Q: What does DFT-PBEsol give for lanthanum lutetium fluoride (LaLuF6) (P2/m, No. 10) (on the lattice of YLuF6)?
A: The average nearest-neighbor distance at the 8-coordinate La site is 2.328 angstrom.

Task: estimate the DFT (r2SCAN) result for lanthanum tantalum oxide (LaTaO4) (P2/c, No. 13).
Answer: average nearest-neighbor distance at the 8-coordinate La site 2.513 angstrom